First-principles data

compound, space group, theory, bulk modulus K [GPa]
YScAlN3, P3m1, PET-MAD-S 1.6 (machine-learned potential), 189